DFT results

Rb2TeSe2 (Cmc21), (110) surface, 12.7 Å film / N12-SX / calculated smallest direct gap 2.011 eV
Sn2SiGeTe6 (P31m, No. 157) / PET-OMAD-S (machine-learned potential) (remark: doubtful: it includes the strain energy of another functional's geometry) / energy of formation -0.12 eV/atom
YNi2Zn4 (I4/mmm, No. 139) / HSE06 / calculated band gap 0.00 eV
TaNb3As2P2 (C2, No. 5), neutral vacancy on the arsenic sublattice (site 2 of 2), periodic cell with 32 atoms / HSE06 / density of states within about 0.4 eV of the Fermi level 0.258 states/eV per atom
Sc3Pt2Al (C2/m), Ga substituting for Al, 1 in 6 / SG4 / density of states within about 0.4 eV of the Fermi level 0.626 states/eV per atom
CrCoB (Fmmm, No. 69) / PBEsol+DMFT / largest lasting moment of a d shell in the paramagnet 0.350 μB / largest instantaneous moment of a d shell 1.913 μB / mass enhancement of the quasiparticles 1.469
Nb3In (P4/mmm, No. 123), neutral vacancy on the niobium sublattice (14-fold site), periodic cell with 32 atoms / PBEsol / density of states within about 0.4 eV of the Fermi level 0.728 states/eV per atom
Mo2GaC MAX phase (P63/mmc, No. 194), cobalt dopant on a molybdenum site, 1 in every 16 substituted / r2SCAN / lattice constant a 3.058 Å / lattice constant c 12.97 Å / mean distance from the doped site to its 3 nearest neighbours 1.941 Å / change in volume per atom -1.091 %
PdAu2Zn2 (R-3m, No. 166), neutral vacancy on the gold sublattice, 35-atom simulation cell, with respect to the elemental phases / HSE06 (remark: doubtful: it includes the strain energy of another functional's geometry) / defect formation energy 0.58 eV
Ru2PtNiAl4 (P4/mmm, No. 123), copper dopant on a nickel site, 1 in every 4 substituted / r2SCAN+rVV10 (remark: doubtful) / substitution energy 0.65 eV
CaBi2O4 (010) surface (Fdd2, No. 43), film thickness 14.9 Å / r2SCAN / electron affinity 2.50 eV
Pd3AuP8 (R-3), neutral O interstitial, 24-atom cell, from the pure elements / PBEsol / defect formation energy -0.28 eV
Pt2Te (P63/mmc), (0001) surface, 17.4 Å film / rVV10 / work function 5.23 eV
HfTiNi2Ge4 (P4mm, No. 99), neutral native titanium interstitial, periodic cell with 32 atoms / PBEsol / density of states within about 0.4 eV of the Fermi level 0.636 states/eV per atom
RbAgI2 (I-4m2, No. 119), neutral vacancy on the rubidium sublattice, 36-atom simulation cell, with respect to the elemental phases / PET-OMat-S+D3(BJ) (machine-learned potential) / defect formation energy 2.91 eV
Sc4Zn3Al (11-20) surface (R-3m, No. 166), film thickness 4.7 Å / HSE12 (remark: doubtful: it includes the strain energy of another functional's geometry) / surface energy 1.51 J/m2